DFT results

1. As4Te3S (C2/c): r2SCAN+rVV10 formation energy 0.03 eV atom⁻¹